Fe2RhAu in P4/mmm by r²SCAN -> volume scaling exponent of the magnetic moment 0.36, bulk modulus −V(∂P/∂V) 188 GPa
Mg3PdSn in Pmma by r²SCAN -> zz component of the Pd electric-field-gradient tensor in its principal axis system -7.64 ×10²¹ V/m², η_Q(Pd) 0.44, magnitude of the Pd quadrupole coupling constant 122 MHz, highest NQR transition frequency for Pd 35.3 MHz, zz component of the Sn electric-field-gradient tensor in its principal axis system 9.57 ×10²¹ V/m², η_Q(Sn) 0.15
ScMg5Pd6 in P2/m by r²SCAN (remark: metallic, and in good metals electrons carry most of the heat) -> bulk-to-shear modulus ratio 4.16, longitudinal sound velocity v_L 4.47 km/s, transverse speed of sound 1.91 km/s, Debye sound velocity v_D 2.16 km/s, Debye temperature 254 K, minimum lattice contribution to the thermal conductivity 0.72 W/m·K
Ba3GdScS6 in R-3c by r²SCAN+rVV10 -> net magnetization 0.64 Bohr magnetons per atom
SrEuH2Br2 in P4mm by r²SCAN -> number of 5d electrons per europium atom in filled states 1.2, occupied Eu 5d band centre relative to the VBM -4.54 eV, number of 4f electrons per europium atom in filled states 7.0, occupied Eu 4f band centre relative to the VBM -0.09 eV, number of 1s electrons per hydrogen atom in filled states 1.4, occupied H 1s band centre relative to the VBM -3.91 eV
In3CrF6 in P4/mnc by r²SCAN+U -> average net Bader charge per In atom 0.94 e, average net Bader charge per Cr atom 2.03 e, average net Bader charge per F atom -0.81 e
Hf4VN4 in I4/m by r²SCAN -> volume scaling exponent of the magnetic moment 4.30, bulk modulus −V(∂P/∂V) 211 GPa
Ce3Rh2Si2 in Pbcm by r²SCAN -> volume per atom 21.2 Å3/atom
RbK2Gd(PO4)2 in P-3m1 by r²SCAN -> η_Q(Gd) 0.00, magnitude of the Gd quadrupole coupling constant 75.5 MHz, highest NQR transition frequency for Gd 37.8 MHz, zz component of the P electric-field-gradient tensor in its principal axis system -3.12 ×10²¹ V/m², η_Q(P) 0.00
Ba3Pd8Au in R3m by r²SCAN -> interband imaginary permittivity ε″ at 0.5 eV 39, interband imaginary permittivity ε″ at 0.75 eV 32, interband imaginary permittivity ε″ at 1 eV 17, interband imaginary permittivity ε″ at 1.25 eV 15, interband imaginary permittivity ε″ at 1.5 eV 15, interband imaginary permittivity ε″ at 2 eV 18
LaSb5O12 in R-3m by HSE06 -> calculated smallest direct gap 4.95 eV, calculated SOC-corrected band gap 4.69 eV, calculated SOC-corrected minimum direct gap 4.94 eV
BaCaZr2O6 in Imm2 by r²SCAN -> electron effective mass for density of states calculations 1.3 m0, effective density of states at the conduction band edge at 300 K 3.8e+19 per cm³, E_CB2 − E_CB1 0.00 eV, m_h* 2.5 m0, valence band DOS mass 4.7 m0, effective valence band density of states (300 K) 2.6e+20 per cm³